Calculated properties

When the AlGa2B2As5 (010) surface (#8) (film thickness 3.7 Å) is calculated with DFT-PBEsol, the surface energy per unit area is 0.63 J/m².
When the HgCd4STe4 (11-20) surface (#160) (film thickness 6.8 Å) is calculated with DFT-r2SCAN, the surface energy per unit area is 0.26 J/m².
When the (11-20) surface of SnGe4Se4Te (R3m) (4.0 Å film) is calculated with DFT-PBEsol, the surface energy per unit area is 0.27 J/m².
We ran DFT (LDA) on the AlAg2Te3 (010) surface (#9) (film thickness 13.3 Å) (remark: doubtful: it includes the strain energy of another functional's geometry) and found that its surface energy per unit area is 0.47 J/m².
We ran PET-OMat-S (machine-learned potential) on the (0001) surface of MgAg3 (P63/mmc) (9.5 Å film) and found that its surface energy per unit area is 0.78 J/m².
When the Zn5Pd6Mg (010) surface (#65) (film thickness 18.4 Å) is calculated with PET-OMAD-S (machine-learned potential), the surface energy per unit area is 1.46 J/m².
When the (11-20) surface of La2PAs (R-3m) (8.5 Å film) is calculated with DFT-PBEsol, the surface energy per unit area is 1.21 J/m².
When the Al2Ga3As2Sb3 (100) surface (#119) (film thickness 8.4 Å) is calculated with DFT-r2SCAN (remark: doubtful: the cells may differ in a second way, such as a distortion that only some of them made, so their differences needn't come from the stated change), the surface energy per unit area is 0.63 J/m².
We ran DFT-r2SCAN on the Zr3N2 (11-20) surface (#160) (film thickness 9.6 Å) and found that its surface energy per unit area is 2.20 J/m².
When the InScS2 (11-20) surface (#194) (film thickness 3.7 Å) is calculated with HSEsol (remark: doubtful: it includes the strain energy of another functional's geometry), the surface energy per unit area is 0.50 J/m².
When the Ni6Sc2B (111) surface (#225) (film thickness 4.3 Å) is calculated with PET-OMat-S (machine-learned potential), the surface energy per unit area is 1.66 J/m².
When the (100) surface of Pd3Se (I-4) (12.6 Å film) is calculated with DFT-HSE06 (remark: doubtful: it includes the strain energy of another functional's geometry), the surface energy per unit area is 0.94 J/m².
When the (100) surface of TaNbNi (Fddd) (6.3 Å film) is calculated with DFT-HSE06 (remark: doubtful: it includes the strain energy of another functional's geometry), the surface energy per unit area is 2.61 J/m².
When the PbCO2Cl (110) surface (#12) (film thickness 8.3 Å) is calculated with DFT (LDA) (remark: doubtful: it includes the strain energy of another functional's geometry), the surface energy per unit area is 0.26 J/m².
We ran DFT-HSE06 on the SnZn2Ag2 (100) surface (#127) (film thickness 11.8 Å) (remark: doubtful: it includes the strain energy of another functional's geometry) and found that its surface energy per unit area is 0.48 J/m².
When the Al4Ni2RhIr (110) surface (#123) (film thickness 8.3 Å) is calculated with N12 (remark: doubtful: it includes the strain energy of another functional's geometry), the surface energy per unit area is 2.00 J/m².